Calculated properties

Formula	Space group	System	Theory	⟨d_NN⟩ [angstrom]	Slab thickness between the outermost nuclei [angstrom]	Shortest interatomic contact [angstrom]
BeZnTe2	I-42d	(110) surface, 8.3 Å film	HSE06	2.454	6.845	2.367
VTiO4 (001) surface	Pmma	9.4 Å film	r2SCAN	1.885	8.078	1.861
Al6Fe5 (001) surface	Immm	11.8 Å film	PBEsol	2.420	10.09	2.367
Sn2In2Ag (110) surface	I4mm	11.5 Å film	PBEsol	2.994	9.748	2.826
In4GaNAs4	I-4	(100) surface, 13.6 Å film	r2SCAN	2.348	12.64	2.175
VMoTiO6 (100) surface	P4_2nm	4.7 Å film	r2SCAN	1.836	4.700	1.804
ordered CdS0.5Se0.5 (11-20) surface	P3m1	8.4 Å film	r2SCAN	2.527	6.987	2.465
Fe4Pt2Pd2Ni	C2/m	(100) surface, 10.7 Å film	r2SCAN	2.538	9.712	2.449
AgSn2Bi	P21/m	(010) surface, 13.0 Å film	PBEsol	2.902	11.43	2.795
Al2InNP2 (100) surface	I-4m2	3.7 Å film	HSE06	2.101	4.142	1.798
PdAsO4	I41md	(110) surface, 9.2 Å film	r2SCAN	1.810	8.868	1.713
RuTa4 (110) surface	I4/m	15.3 Å film	r2SCAN	2.734	13.99	2.616